Computed values

compound, symmetry, system, expt., theory, remark, result
HfTiO4, P2/c, -, -, PBEsol, -, volume 12.6 Å^3/atom
Sr2CaMgC4O12, "Pm, No. 6", -, -, PBEsol, -, reciprocal of the direction-averaged inverse hole effective mass 2.756 mₑ
molybdenum arsenide MoAs, "P63/mmc, No. 194", "neutral molybdenum-site vacancy (V_Mo) (site 1 of 2), calculated in a cell of 32 atoms", -, r²SCAN, -, "avg. 1NN radial relaxation around the defect (+ outward, − inward) -0.062 angstrom; maximum atomic displacement in the host lattice 0.065 angstrom"
rock-salt AlN, -, "(110) surface plane, slab thickness = 8.6 Å", -, LDA, doubtful: it includes the strain energy of another functional's geometry, surface formation energy 3.73 J/m²
Au-Cu-Sn compound AuCuSn2, "P-6m2, No. 187", "tin-site bismuth (Bi_Sn) (next to 6 Au), 1 in every 16 substituted", -, PBEsol, -, density of states within about 0.4 eV of the Fermi energy 0.332 states/eV per atom
MgAl2O4 spinel, "Fd-3m, No. 227", -, "formation enthalpy -2310.4 kJ/mol (spinel, 298 K)", PBE, -, ΔHf -2.99 eV per atom
Ti-Nb-Mo compound TiNbMo2, "Imm2, No. 44", "(010) surface plane, slab thickness = 8.8 Å", -, PBE, -, density of states within about 0.2 eV of the Fermi energy 1.087 states/eV per atom
hafnium tantalum niobium carbide HfTaNbC3, "Imm2, No. 44", "(010) surface plane, slab thickness = 6.7 Å", -, r²SCAN, -, WF 3.26 eV
polar LiOsO3, -, "(11-20) surface plane, slab thickness = 10.1 Å", -, PBE, -, WF 5.23 eV
InSbSe3, "R3m, No. 160", "freestanding sheet, layer number N = 1", "bulk InSbSe3 (α, orthorhombic): band gap 1.1 eV", LDA (VWN), -, theoretical energy band gap 0.64 eV
rutile TiO2, -, "(001) surface plane, slab thickness = 7.4 Å", "TiO2 (rutile, P42/mnm): mean surface energy 2.2 J/m² (calorimetry)", PBE, -, surface formation energy 1.57 J/m²
Na3AgTa2Sb2O12, "R3, No. 146", -, -, SevenNet-0 (machine-learned potential), -, ΔHf -1.98 eV per atom
hexagonal GaTe, "P63/mmc, No. 194", "freestanding sheet, 3-layer", GaTe (C2/m): ionisation energy 4.95 eV, LDA, -, ionization energy 5.00 eV
Mn-Co-Ni compound MnCoNi6, "P4/mmm, No. 123", -, -, PET-OMat-S (machine-learned potential), -, volume 11.1 Å^3/atom
BaPtSi3, I4mm, "neutral Pt interstitial, 25-atom cell, from the pure elements", -, PBE, doubtful: it includes the strain energy of another functional's geometry, defect formation energy 1.25 eV
AgInTe2, I-42d, -, -, r²SCAN, -, isotropic shear modulus μ (Hill approximation) 14.13 GPa; Hill-averaged Young's modulus 38.07 GPa; elastic stiffness constant C11 52.97 GPa; elastic stiffness constant C12 35.50 GPa; elastic stiffness constant C13 36.13 GPa; elastic stiffness constant C33 52.71 GPa